First-principles data

Ba2LuTaO6 (Fm-3m)
functional: r²SCAN, harmonic
lowest optical phonon at Γ (negative if imaginary) by r2SCAN: -7 cm⁻¹
highest phonon at Γ without the LO shift by r2SCAN: 825 cm⁻¹
lowest phonon among the waves that double the cell (negative if imaginary) by r2SCAN: 78 cm⁻¹
top of the phonon spectrum by r2SCAN: 825 cm⁻¹
frequency of the octahedra's tilt (negative if imaginary) by r2SCAN: -7 cm⁻¹

Li$_{4}$Ti$_{11}$B$_{6}$O$_{12}$ (C2/m, no. 12)
functional: r²SCAN, harmonic
lowest optical phonon at Γ (negative if imaginary) by r2SCAN: 40 cm⁻¹
highest phonon at Γ without the LO shift by r2SCAN: 1019 cm⁻¹
lowest phonon among the waves that double the cell (negative if imaginary) by r2SCAN: -122 cm⁻¹
most imaginary phonon (negative, or 0 if there is none) by r2SCAN: -122 cm⁻¹
top of the phonon spectrum by r2SCAN: 1019 cm⁻¹